Simulation summary

We ran r2SCAN+U on Sr2FeSnO6 in Fm-3m, no. 225 and found that its V/N is 12.4 Å³/atom. When Ba2CuIr3O12 in C2/m, no. 12 is calculated with DFT (r2SCAN), the calculated density is 7.62 g/cc. We ran DFT (r2SCAN) on Rb3Y(BO3)2 in P-3m1 and found that its n-type DOS effective mass is 0.57 m₀, its effective density of states for electrons at T = 300 K is 1.1e+19 per cm³, its gap to the next-higher conduction band is 1.95 eV, its hole effective mass is 2.2 m₀, its hole DOS mass mdh is 3.9 m₀ and its valence-band effective DOS at 300 K is 1.9e+20 per cm³. When Fe5O7F3 in Pmn21, no. 31 is calculated with r2SCAN+U, the V/N is 10.6 Å³/atom. We ran r2SCAN+U shifted to the HSE06 gap on LaVF6 in Fm-3m, no. 225 and found that its static refractive index n(0) is 1.42, its electronic dielectric constant is 2.02, its refractive index n (λ = 589 nm) is 1.43, its Abbe no. is 62, its direct absorption onset at α = 1 μm⁻¹ is 3.76 eV and its computed absorption onset relative to the band gap is 0.20 eV. When benjaminite (Ag3Bi7S12) is calculated with DFT (r2SCAN), the n(Ag 4d) per atom summed over filled states is 9.8, the occupied Ag 4d band centre relative to the VBM is -3.21 eV, the n(Bi 6s) per atom summed over filled states is 2.0, the occupied Bi 6s band centre relative to the VBM is -10.57 eV, the n(Bi 6p) per atom summed over filled states is 2.2 and the n(S 3p) per atom summed over filled states is 4.7. We ran DFT (r2SCAN) on FeRuSb4 in P2/m, no. 10 and found that its K0 is 92 GPa. We ran r2SCAN+rVV10 shifted to the HSE06 gap on C8H2O4Cl4 in P21/c and found that its index of refraction at 36° to the a-axis for a wavelength of 589 nm is 1.76, its n (E ∥ b, λ = 589 nm) is 1.84 and its refractive index (589 nm, 50° from c) is 2.02. We ran DFT (r2SCAN) on Mg11Ni4Sn9 in Cmmm, no. 65 and found that its (ρλ)_max (worst transport axis) is 19.8 ×10⁻¹⁶ Ω m². When C11H8N2 in Cc, no. 9 is calculated with r2SCAN+rVV10, the energy separation ΔE to the next valence band is 0.00 eV. We ran DFT (r2SCAN) on NbMo in Pm-3m, no. 221 and found that its average atomic basin volume of niobium from Bader analysis is 15.1 Å^3 and its average atomic basin volume of molybdenum from Bader analysis is 18.3 Å^3. When PbReO4Cl in C2/m, no. 12 is calculated with r2SCAN+rVV10 shifted to the HSE06 gap, the n (E ∥ b, λ = 589 nm) is 1.95, the refractive index at 589 nm for light polarized nearly perpendicular to the ab plane is 2.07 and the index of refraction at 7° to the a-axis for a wavelength of 589 nm is 2.08. We ran DFT (r2SCAN) on Sr2MgAu in R3m and found that its V/N is 37.5 Å³/atom. We ran r2SCAN+U on LiPbNpBr6 in P-31c and found that its Np magnetic moment is 3.77 μB. When Mg8Ag6Sn in R-3, no. 148 is calculated with DFT (r2SCAN), the N(EF) is 0.36 per eV per atom. When SrLa2Ag2 in Cmcm is calculated with DFT (r2SCAN), the ε1 at 633 nm is -7.8 and the imaginary part of the dielectric constant at a wavelength of 633 nm is 11. When CaPdGaSn in R3m is calculated with DFT (r2SCAN), the unscreened Drude plasma energy is 5.00 eV, the minimum Drude plasma frequency over polarization directions is 4.01 eV, the lowest plasmon excitation energy is 12.74 eV, the plasmonic quality factor −ε1/ε2 at 633 nm is 0.43, the opaque-surface solar absorptance α_sol is 42 % and the luminous transmittance T_lum for a 10 nm thin film is 39 %. We ran DFT (r2SCAN) on Y2Au15In2 in R-3m and found that its average QTAIM charge of Y is 1.95 e, its average QTAIM charge of Au is -0.34 e and its average QTAIM charge of In is 0.59 e. We ran r2SCAN+rVV10 on BaNiGa in C2/m (remark: metallic, and in good metals electrons carry most of the heat) and found that its B/G is 2.91, its longitudinal speed of sound is 2.31 km s⁻¹, its transverse sound velocity is 1.12 km s⁻¹, its mean sound velocity vm is 1.26 km s⁻¹, its Debye temperature is 126 K and its minimum lattice thermal conductivity is 0.28 W/m·K. When Bi2ZnVO6 in Cm, no. 8 is calculated with r2SCAN+U, the n(Bi 6s) per atom summed over filled states is 1.7, the occupied Bi 6s band centre relative to the VBM is -9.29 eV, the n(Bi 6p) per atom summed over filled states is 1.4, the occupied Bi 6p band centre relative to the VBM is -4.49 eV, the n(Zn 3d) per atom summed over filled states is 9.9 and the occupied Zn 3d band centre relative to the VBM is -5.36 eV. When CaLaZn2 in Fm-3m, no. 225 is calculated with DFT (r2SCAN), the V/N is 25.4 Å³/atom. When IrIBr6 in C2/m, no. 12 is calculated with r2SCAN+rVV10, the EFG Vzz (I) is 151 ×10²¹ V/m², the EFG asymmetry parameter η at the I site is 0.01, the I quadrupolar coupling magnitude is 2514 MHz and the position of the highest-frequency peak in the iodine NQR spectrum is 754 MHz. We ran r2SCAN shifted to the HSE06 gap on Rb3NpO4(OH)2·3H2O in C2/c and found that its index of refraction at 7° to the a-axis for a wavelength of 589 nm is 1.59, its n (E ∥ b, λ = 589 nm) is 1.70 and its refractive index at 589 nm for light polarized nearly perpendicular to the ab plane is 1.74. When K3Np2PuTe6 in C2/m is calculated with hybrid DFT (HSE06), the computed VBM–CBM gap is 1.46 eV.